Simulation summary

The initial uptake of AlCl3 with no inhibitor on clean (111) surface of copper in comparison with amorphous SiO₂ bearing 4.1 OH per square nanometer (precursor at 10 Pa) was studied in transition-state theory on rev-vdW-DF2//r2SCAN+rVV10 (no better than guessing on published processes) (remark: this method missed its lab check on sticking probabilities; first steps on ideal surfaces, not a film's selectivity; one patch of a glass that a learned potential made; the limits are for a further step that takes 1 s or no time; the reference surface relaxed to a lower form; the slab has a lower form; this approach missed its lab check on selectivity; uptake on Cu(111) may be too high; uptake on SiO2 may be too high), where its lower limit of log10 of the uptake rate on Cu(111) over that on SiO2 (150 °C) equals -3.7, its lower limit of log10 of the uptake rate on Cu(111) over that on SiO2 (250 °C) equals -6.0, its lower limit of log10 of the uptake rate on Cu(111) over that on SiO2 (350 °C) equals -7.6, its upper limit of log10 of the uptake rate on Cu(111) over that on SiO2 (150 °C) equals 0.0, its upper limit of log10 of the uptake rate on Cu(111) over that on SiO2 (250 °C) equals 0.0 and its upper limit of log10 of the uptake rate on Cu(111) over that on SiO2 (350 °C) equals 0.0.